Calculations on ordered In₀.₄Al₀.₆Sb (R3m) with PBEsol yield a heat of formation of -0.08 eV atom⁻¹.
With PBEsol, we obtain for YScInN3 (P3m1) a heat of formation of -1.23 eV atom⁻¹.
With SCAN, we obtain for PbAl₂TiO₆ (P4/mmm) a heat of formation of -2.52 eV atom⁻¹.
With PET-OMat-S (machine-learned potential), we obtain for ErCoAgB₂ (I4̄m2) a heat of formation of -0.09 eV atom⁻¹.
With WC, we obtain for Hf₂Zr₂CN₃ (Imm2) (remark: doubtful: it includes the strain energy of another functional's geometry) a heat of formation of -1.74 eV atom⁻¹.
With rev-vdW-DF2, we obtain for HgPNI₂ (Amm2) a heat of formation of 0.05 eV atom⁻¹.
With optB88-vdW, we obtain for ZrSi₂C₂Sn (Imm2) (remark: doubtful: it includes the strain energy of another functional's geometry) a heat of formation of 0.14 eV atom⁻¹.
With PET-OMat-S (machine-learned potential), we obtain for Fe₂Co₂Pt₃ (I4mm) a heat of formation of -0.11 eV atom⁻¹.
With PBEsol, we obtain for ordered Sc₀.₇₅In₀.₂₅N (C2/m) (C2/m order with 46% unlike pairs) a heat of formation of -1.47 eV atom⁻¹.
With PBE, we obtain for ZrWO₅ (I4mm) a heat of formation of -2.57 eV atom⁻¹.
With PBE, we obtain for HInO₂ (Pa3̄) (started as Pa-3) (remark: doubtful: it includes the strain energy of another functional's geometry) a heat of formation of -1.34 eV atom⁻¹.
With LDA, we obtain for PbCdS2 (R-3m) a heat of formation of -0.66 eV atom⁻¹.
With PBE, we obtain for Lu3Mn2Pb2Ge (Cmcm) a heat of formation of -0.25 eV atom⁻¹.
Calculations on TiSiO4 (P2) with r2SCAN (remark: doubtful: it includes the strain energy of another functional's geometry) yield a heat of formation of -3.11 eV atom⁻¹.
Calculations on CSi₂ (Cm) with PBEsol yield a heat of formation of 0.25 eV atom⁻¹.
Calculations on Cu₃Sb₂ (Pn3̄m) with PBE yield a heat of formation of 0.41 eV atom⁻¹.